With hybrid DFT (HSE06), we obtain for P in place of Si at the interface of SiO2 on Si(001), graded model (1.69×10¹⁴ per cm²) (remark: includes band bending; an idealized interface; this method failed its lab check) a ΔV_dopant (electron energy, SiO2 − Si) of -0.60 eV. With DFT (r2SCAN), we obtain for Sb in place of Si at the interface of SiO2 on Si(110), graded model (1.59×10¹⁴ per cm²) (remark: another sort of site lies lower; a nearly equal site gives another shift; includes band bending; an idealized interface; this method failed its lab check) a ΔV_dopant (electron energy, SiO2 − Si) of -0.56 eV. With DFT (r2SCAN), we obtain for GeO2 on Ge(001) with Al incorporated on Ge sites at the interface (1.55×10¹⁴ cm⁻²) (remark: a nearly equal site gives another shift; includes band bending; a lone dopant may differ; an idealized interface; this method failed its lab check) a ΔV_dopant (electron energy, GeO2 − Ge) of 1.80 eV. With DFT (r2SCAN), we obtain for GeO2 on Ge(001) with B incorporated on Ge sites at the interface (1.55×10¹⁴ cm⁻²) (remark: includes band bending; a lone dopant may differ; an idealized interface; this method failed its lab check) a ΔV_dopant (electron energy, GeO2 − Ge) of 0.38 eV.